Computed values

We ran r2SCAN+rVV10 on cubic ScPd<sub>3</sub> (111) on SiO<sub>2</sub> (101) [I-42d] and found that its shortest film–substrate distance is 1.96 Å.
We ran r2SCAN on CaSi on Si (111), with segregated As and found that its interfacial energy γ is 0.15 J/m².
When orthorhombic YGe (010) on orthorhombic BaCu<sub>2</sub>S<sub>2</sub> (100) is calculated with r2SCAN+rVV10 (remark: this method failed a lab check: work of separation), the W<sub>sep</sub> is 2.00 J/m².
When the junction between Al<sub>x</sub>Ga<sub>1−x</sub>As (x = 0.75) and AlAs, pseudomorphic on GaAs(001) is calculated with HSE06 + SOC, the conduction band offset ΔE<sub>c</sub> (positive if lower in Al<sub>0.75</sub>Ga<sub>0.25</sub>As) is -0.142 eV, the valence band offset ΔE<sub>v</sub> (positive if lower in AlAs) is 0.153 eV, the calculated E<sub>g</sub>(Al<sub>0.75</sub>Ga<sub>0.25</sub>As) is 1.961 eV and the calculated E<sub>g</sub>(AlAs) is 1.971 eV.
When the Cd (0001)/rutile-type TiO<sub>2</sub> (101) interface is calculated with r2SCAN+rVV10 (remark: this method failed a lab check: a work of adhesion's change between two substrates), the W<sub>sep</sub> is 0.64 J/m² and the work of adhesion (capped at twice the metal surface energy) is 0.64 J/m².
When TiN on α-Ga<sub>2</sub>O<sub>3</sub> (11-20) is calculated with r2SCAN, the interfacial energy γ is -1.17 J/m².
When hexagonal Co (10-11)/tetragonal CaO<sub>2</sub> (001) is calculated with r2SCAN+rVV10 with HSE06 band edges (remark: this method failed a lab check: a barrier's change between two metals on one substrate), the electron Schottky barrier is 4.33 eV and the hole Schottky barrier is 0.78 eV.
We ran r2SCAN with HSE06 band edges on RuO<sub>2</sub> on ZnTe (110) (remark: this method failed a lab check: a barrier's change between two contacts on one III–V crystal; this method failed a lab check: a barrier's change between two nitrides or other such compounds on Si or Ge) and found that its electron Schottky barrier is 1.49 eV and its hole Schottky barrier is 0.47 eV.
When K(110) on CaO(001) (rock salt structure) is calculated with r2SCAN+rVV10 with HSE06 band edges, the electron Schottky barrier is 2.23 eV.
We ran r2SCAN on Pd on ZnSe(001) and found that its interfacial energy γ is 0.61 J/m².
We ran r2SCAN with HSE06 band edges on ZrNi on 3C-SiC (100) (remark: this method failed its lab check) and found that its electron Schottky barrier is 0.43 eV and its hole Schottky barrier is 1.79 eV.
When Cu on AlN(0001) is calculated with r2SCAN, the interfacial energy γ is 2.18 J/m².
When the AgMg (110)/C54-type TiSi<sub>2</sub> (111) interface is calculated with r2SCAN+rVV10, the W<sub>sep</sub> is 1.57 J/m², the work of adhesion (capped at twice the metal surface energy) is 1.57 J/m², the Young contact angle θ<sub>Y</sub> is 64 deg and the equilibrium interfacial distance d<sub>0</sub> is 1.91 Å.
When P-3m1 Mg(OH)2(0001) on P63/mmc Co(0001) is calculated with r2SCAN+rVV10 (remark: an idealized interface; this method failed its lab check), the clamped-ion inverse interface capacitance is 0.7 m²/F and the ΔEOT in the optical (ion-clamped) limit is 0.2 Å.
When Fe on BAs (001) is calculated with r2SCAN with HSE06 band edges (remark: this method failed a lab check: a barrier's change between two contacts on one III–V crystal; this method failed a lab check: a barrier's change between two nitrides or other such compounds on Si or Ge), the electron Schottky barrier is 1.13 eV and the hole Schottky barrier is 0.63 eV.
When cubic RbCaF<sub>3</sub> (110)/rhombohedral LaAlO<sub>3</sub> (10-14) is calculated with r2SCAN+rVV10 with HSE06 band edges, the valence band offset ΔE<sub>v</sub> (positive if lower in LaAlO<sub>3</sub>) is -3.03 eV and the conduction band offset ΔE<sub>c</sub> (positive if lower in LaAlO<sub>3</sub>) is 0.45 eV.
We ran r2SCAN+rVV10 with HSE06 band edges on 1L GaSe in contact with Sb (01-12) (remark: this method failed a lab check: a barrier's change between two contacts, against spectra) and found that its electron Schottky barrier is 0.752 eV and its hole Schottky barrier is 2.236 eV.
We ran r2SCAN+rVV10 on orthorhombic Ag<sub>2</sub>BaSnS<sub>4</sub> (100) on rhombohedral KPrS<sub>2</sub> (0001) and found that its W<sub>sep</sub> is 0.23 J/m², its shortest film–substrate distance is 3.23 Å and its interface dipole barrier is 1.60 eV.
When Y(0001) on BaF2(111) (fluorite structure) is calculated with r2SCAN+rVV10, the equilibrium interfacial distance d<sub>0</sub> is 2.10 Å.
We ran r2SCAN+rVV10 on I4/mmm TaNi2(001) on P-4m2 InGaSb2(001) [zincblende (100)] (remark: this method failed a lab check: work of separation) and found that its W<sub>sep</sub> is 2.73 J/m².
When Pm-3m Ca3SnO(110) on Fm-3m MgSe(100) is calculated with r2SCAN+rVV10 with HSE06 band edges, the valence band offset ΔE<sub>v</sub> (positive if lower in MgSe) is 3.26 eV and the conduction band offset ΔE<sub>c</sub> (positive if lower in MgSe) is 0.97 eV.
We ran a dielectric-dependent hybrid + SOC on the junction between PbSnO<sub>3</sub> and La<sub>x</sub>Bi<sub>1−x</sub>ScO<sub>3</sub> (x = 0.5), pseudomorphic on La<sub>0.5</sub>Bi<sub>0.5</sub>ScO<sub>3</sub>(001) (remark: this method failed a lab check: barrier for electrons) and found that its conduction band offset ΔE<sub>c</sub> (positive if lower in PbSnO<sub>3</sub>) is 0.936 eV.
When rhombohedral Bi (01-12) on rhombohedral Ga<sub>2</sub>O<sub>3</sub> (0001) is calculated with r2SCAN+rVV10, the shortest film–substrate distance is 2.78 Å and the interface dipole barrier is -0.82 eV.
We ran r2SCAN+rVV10 with HSE06 band edges on cubic ZnGa<sub>2</sub>O<sub>4</sub> (110)/orthorhombic CaZrO<sub>3</sub> (001) and found that its valence band offset ΔE<sub>v</sub> (positive if lower in CaZrO<sub>3</sub>) is -0.11 eV and its conduction band offset ΔE<sub>c</sub> (positive if lower in CaZrO<sub>3</sub>) is -1.32 eV.